Computed values

compound & system & theory & remark & result \\
\hline
a-Si$_{2}$N$_{2}$O with 1.7 NH$_{2}$/nm², 3.4 OH/nm² and 3.4 NH/nm² & F atom (in C2HF3O2; bonded to C; one of 3 alike) of reacted CF3COOH (inserted into a surface Si-N bond), adsorbed at an areal density of 0.85/nm² & HSE06 ΔSCF on r2SCAN+rVV10 geometries & its lab check passed, but had no case like this; one small patch, and a learned potential made the glass; the surface is metastable, as it has a lower form; other products may be lower & binding energy E$_{b}$ of the fluorine 1s level with respect to the vacuum level of the surface without adsorbates (calibrated to one measured line) 693.16 eV \\
SiO$_{2}$ film on the Si(001) substrate & added F atom (bonded to 2 Si at 1.68 to 1.77 Å with an angle of 167°; 0.3 Å into the amorphous SiO2 from the interface) at a regular Si-Si bond with added F (charge +1; 0.2 Å into the amorphous SiO2 from the interface) in a stack & HSE06 ΔSCF & atoms' shifts narrowly missed their lab check; one small model of the interface & F 1s peak position in binding energy (zero at the Si VBM, one-point experimental calibration) 688.65 eV \\
pristine β-Ga$_{2}$O$_{3}$(010) & F atom (in C4F5; bonded to C; F-C 1.30 Å) of reacted hexafluorobutadiene (split into F (on Ga) and C4F5 (on Ga and O)), adsorbed at an areal density of 0.73/nm² & PBEsol ΔSCF on r2SCAN+rVV10 geometries & its lab check passed, but had no case like this; the surface is metastable, as it has a lower form; other products may be lower & binding energy E$_{b}$ of the fluorine 1s level with respect to the vacuum level of the surface without adsorbates (calibrated to one measured line) 693.24 eV \\
F-terminated amorphous HfO$_{2}$ (6.7 F nm⁻²) & surface F atom (bonded to Hf; accepting an H bond from N; 1.7 Å below the adsorbate-free surface's top heavy atom) beside intact adsorbed N2H4, adsorbed at an areal density of 0.84/nm² & r2SCAN ΔSCF on r2SCAN+rVV10 geometries & its lab check passed, but had no case like this; one small patch, and a learned potential made the glass; the surface is metastable, as it has a lower form; a bond of the surface opens & binding energy E$_{b}$ of the fluorine 1s level with respect to the vacuum level of the surface without adsorbates (calibrated to one measured line) 690.80 eV \\
amorphous Al2O3 on amorphous In3GaZn2O8 & added F atom (bonded to 1 Ga at 1.90 Å and 1 In at 2.24 Å with an angle of 111°; 1.2 Å into the amorphous In3GaZn2O8 from the interface) at an O vacancy with added F (charge +1; 1.2 Å into the amorphous In3GaZn2O8 from the interface) in a stack & HSE06 ΔSCF & atoms' shifts narrowly missed their lab check; one small model of the interface & F 1s core level to amorphous In$_{3}$GaZn$_{2}$O$_{8}$ VBM energy separation (calibrated to one measured peak) 683.06 eV \\
Si(100)-(2×1) with the dangling bond of every dimer atom saturated by one F & F atom (in C5H2F6O2; bonded to C; F-C 1.33 Å; one of 3 alike) of reacted hexafluoroacetylacetone (enol) (inserted into a surface Si-Si bond), adsorbed at an areal density of 0.85/nm² & r2SCAN ΔSCF on r2SCAN+rVV10 geometries & its lab check passed, but had no case like this; other products may be lower & binding energy E$_{b}$ of the fluorine 1s level with respect to the vacuum level of the surface without adsorbates (calibrated to one measured line) 693.74 eV \\
F-terminated amorphous SiO$_{2}$ (4.1 F nm⁻²) & surface F atom (bonded to Si, and to Al of the adsorbate; 0.5 Å below the adsorbate-free surface's top heavy atom) beside intact adsorbed AlMe2Cl, adsorbed at an areal density of 0.69/nm² & r2SCAN ΔSCF on r2SCAN+rVV10 geometries & its lab check passed, but had no case like this; one small patch, and a learned potential made the glass; the surface is metastable, as it has a lower form; at best metastable, as a reacted form is lower & binding energy E$_{b}$ of the fluorine 1s level with respect to the vacuum level of the surface without adsorbates (calibrated to one measured line) 694.40 eV \\
clean (100) surface of TiN & F atom (in F4W; bonded to W, and to Ti of the surface; one of 4 alike) of the adsorbed product of the step WF5* → WF4* + F* (earlier: WF6 dissociates at its bond to F), adsorbed at an areal density of 0.86/nm² & r2SCAN ΔSCF on r2SCAN+rVV10 geometries & its lab check passed, but had no case like this; the product may have lower forms & E$_{B}$(F 1s) (E$_{F}$ = 0, calibrated to one experimental line) 685.16 eV \\
bare Si$_{0.5}$Ge$_{0.5}$(100) in the p(2×2) buckled-dimer reconstruction & F atom (in F5W; bonded to W; F-W 1.86 Å) of reacted WF6 (split into F5W (on Ge and Si) and F (on Si)), adsorbed at an areal density of 0.82/nm² & PBEsol ΔSCF on r2SCAN+rVV10 geometries & its lab check passed, but had no case like this; one random arrangement of the alloy; other products may be lower; less sure, as electrons probably drifted into a level that the hole pulls down & binding energy E$_{b}$ of the fluorine 1s level with respect to the vacuum level of the surface without adsorbates (calibrated to one measured line) 689.53 eV \\
O-covered W(110) (0.50 ML, threefold sites, 2×1) & F atom (in F5Mo; bonded to Mo, and to W of the surface; one of 2 alike) of reacted MoF6 (split into F5Mo (on O and W) and F (on W)), adsorbed at an areal density of 0.88/nm² & PBEsol ΔSCF on r2SCAN+rVV10 geometries & its lab check passed, but had no case like this; other products may be lower & E$_{B}$(F 1s) (E$_{F}$ = 0, calibrated to one experimental line) 684.63 eV \\
bare, distorted (100) surface of cubic TaN & F atom (bonded to Ta of the surface; one of 2 alike) of reacted CF2 (split into C (on N and Ta) and 2 × F (on Ta)), adsorbed at an areal density of 0.65/nm² & PBEsol ΔSCF on r2SCAN+rVV10 geometries & its lab check passed, but had no case like this; the thin slab distorts; the surface is metastable, as it has a lower form; the slab is probably too thin, so it may be 0.4 eV off; other products may be lower & E$_{B}$(F 1s) (E$_{F}$ = 0, calibrated to one experimental line) 684.24 eV \\
a-SiO$_{2}$-coated a-InGaZnO$_{4}$ (model structure 2) & added F atom (bonded to 2 In at 2.10 to 2.24 Å with an angle of 111°; 0.9 Å into the amorphous InGaZnO4 from the interface) at an O vacancy with added 2 F (charge 0; at the interface) in a stack & HSE06 ΔSCF & atoms' shifts narrowly missed their lab check; one small model of the interface & F 1s core level to amorphous InGaZnO$_{4}$ VBM energy separation (calibrated to one measured peak) 681.86 eV \\
Ge(100)-(2×1), with one OH and one H on each dimer, and every OH on the same side of the row & F atom (in F5W; bonded to W; accepting an H bond from O; one of 4 alike) of the adsorbed product of the step O-H* + WF6 → O-WF5* + HF, coverage 0.78 per nm² & PBEsol ΔSCF on r2SCAN+rVV10 geometries & its lab check passed, but had no case like this; the product may have lower forms; less sure, as electrons probably drifted into a level that the hole pulls down & binding energy E$_{b}$ of the fluorine 1s level with respect to the vacuum level of the surface without adsorbates (calibrated to one measured line) 690.24 eV \\
bare Al(111) & F atom (in F4Mo; bonded to Mo) of reacted MoF6 (split into F4Mo (on Al) and 2 × F (on Al)), coverage 0.91 per nm² & RPBE ΔSCF on r2SCAN+rVV10 geometries & its lab check passed, but had no case like this; other products may be lower & E$_{B}$(F 1s) (E$_{F}$ = 0, calibrated to one experimental line) 683.74 eV \\
Ru(0001), with a quarter layer of O in hcp hollows (2×2) & F atom (bonded to C, and to Ru of the surface) of intact adsorbed CH3F, coverage 0.99 per nm² & PBEsol ΔSCF on r2SCAN+rVV10 geometries & its lab check passed, but had no case like this & E$_{B}$(F 1s) (E$_{F}$ = 0, calibrated to one experimental line) 686.41 eV \\
clean (10$\bar{1}$0) surface of GaN & F atom (bonded to Mo; F-Mo 1.82 Å; one of 2 alike) of intact adsorbed MoF6, adsorbed at an areal density of 1.01/nm² & PBEsol ΔSCF on r2SCAN+rVV10 geometries & its lab check passed, but had no case like this; less sure, as electrons probably drifted into a level that the hole pulls down & binding energy E$_{b}$ of the fluorine 1s level with respect to the vacuum level of the surface without adsorbates (calibrated to one measured line) 689.96 eV \\
amorphous HfO2 on monolayer WSe2 & added F atom (bonded to 1 Hf at 1.92 Å; 0.1 Å into the monolayer WSe2 from the interface) at a Se vacancy with added 2 F (charge -1; spin moment 1 μB; 1.3 Å into the monolayer WSe2 from the interface) in a stack & HSE06 ΔSCF on HSE06+D3(BJ) geometries & atoms' shifts narrowly missed their lab check; one small model of the interface; the mean of any spin-split line & F 1s BE with respect to the VBM of monolayer WSe$_{2}$ (calibrated to one measured peak) 682.95 eV \\
fluorinated w-ZnO(10$\bar{1}$0), 11.9 F nm⁻² & surface F atom (bonded to 3 Zn; 3.0 Å below the adsorbate-free surface's top heavy atom; one of 2 alike) beside reacted HCl (split into Cl (on Zn) and H (on O)), adsorbed at an areal density of 0.75/nm² & HSE06 ΔSCF on r2SCAN+rVV10 geometries & its lab check passed, but had no case like this; the surface is metastable, as it has a lower form; other products may be lower & binding energy E$_{b}$ of the fluorine 1s level with respect to the vacuum level of the surface without adsorbates (calibrated to one measured line) 691.23 eV \\
bare ($\bar{1}$11) surface of monoclinic ZrO$_{2}$ & F atom (bonded to Cl) of intact adsorbed ClF3, adsorbed at an areal density of 0.75/nm² & r2SCAN ΔSCF on r2SCAN+rVV10 geometries & its lab check passed, but had no case like this; at best metastable, as a reacted form is lower; less sure, as electrons probably drifted into a level that the hole pulls down & binding energy E$_{b}$ of the fluorine 1s level with respect to the vacuum level of the surface without adsorbates (calibrated to one measured line) 689.27 eV \\
clean (001) face of TiSi$_{2}$ in the C54 structure & F atom (bonded to Ti of the surface; one of 3 alike) of reacted SF4 (split into S (on Si and Ti), 3 × F (on Ti) and F (on Si and Ti)), adsorbed at an areal density of 0.64/nm² & RPBE ΔSCF on r2SCAN+rVV10 geometries & its lab check passed, but had no case like this; the thin slab distorts; the surface is metastable, as it has a lower form; other products may be lower & E$_{B}$(F 1s) (E$_{F}$ = 0, calibrated to one experimental line) 683.67 eV \\
F-terminated amorphous Al$_{2}$O$_{3}$ (7.2 F nm⁻²) & F atom (bonded to C; one of 6 alike) of intact adsorbed hexafluoroacetylacetone (enol), adsorbed at an areal density of 0.90/nm² & r2SCAN ΔSCF on r2SCAN+rVV10 geometries & its lab check passed, but had no case like this; one small patch, and a learned potential made the glass; the surface is metastable, as it has a lower form & binding energy E$_{b}$ of the fluorine 1s level with respect to the vacuum level of the surface without adsorbates (calibrated to one measured line) 694.70 eV \\